Calculated properties

| formula | system | functional | highest harmonic vibrational frequency [cm-1] |
|---|---|---|---|
| aqueous-phase [Ni(C₃H₅NO₂S)(H₂O)₃] | octahedral, triplet, ligand bound by 1 amine N, 1 carboxyl O and 1 thiol S; ligand, in any protonation state: L-cysteinate | B3LYP-D4/C-PCM with no outer waters | 3828 |
| aqueous [Cd(NO3)2(H2O)4] | pentagonal bipyramidal, singlet, ligand bound by 3 O; ligand, in any protonation state: nitrate | B3LYP-D4/C-PCM with no outer waters | 3828 |
| [VOF₃(OH)(H₂O)]- (solvent: water) | distorted octahedral singlet complex | B3LYP-D4/C-PCM with no outer waters | 3845 |
| aqueous [Zn(C2O4)2(H2O)]²⁻ | trigonal bipyramidal, singlet, ligand bound by 4 carboxyl O; ligand, in any protonation state: oxalate | B3LYP-D4/C-PCM with no outer waters | 3822 |